First-principles data

At the r²SCAN level, a substitutional Zr impurity at the Al site adjacent to a substitutional Y impurity at the Al site in w-aluminum nitride (in the q = +1 charge state) (remark: such values missed their lab check, which had only other elements) shows an initial-state chemical shift of the aluminum 2p binding energy for one atom 3.8 Å from the centre of the defect, referenced to the perfect lattice of 0.78 eV, a ΔE_B(Al 2p) relative to the perfect crystal (initial state, mean of 2 atoms 4.1 Å from the defect centre) of 0.42 eV, a ΔE_B(Al 2p) relative to the perfect crystal (initial state, mean of 2 atoms 4.4 Å from the defect centre) of 0.56 eV, an initial-state chemical shift of the aluminum 2p binding energy for one atom 4.6 Å from the centre of the defect, referenced to the perfect lattice of 0.29 eV and an initial-state chemical shift of the aluminum 2p binding energy for one atom 6.1 Å from the centre of the defect, referenced to the perfect lattice of 0.70 eV.

At the r²SCAN level, Y on Al's site next to interstitial H in alpha-Al2O3 (R-3c) (charge +1) (remark: such values missed their lab check, which had only other elements) shows an Al 2p binding energy shift from the defect-free crystal in the initial-state approximation, for one atom 2.1 Å from the defect centre (lower value of 2 site types at this distance) of 0.50 eV, an initial-state Al 2p core-level binding energy shift relative to the pristine crystal for an atom 2.1 Å from the defect center (higher value of 2 inequivalent site types at that distance) of 0.60 eV, an initial-state chemical shift of the aluminum 2p binding energy for one atom 2.7 Å from the centre of the defect, referenced to the perfect lattice of 0.60 eV and an initial-state chemical shift of the aluminum 2p binding energy for one atom 3.9 Å from the centre of the defect, referenced to the perfect lattice of 0.37 eV.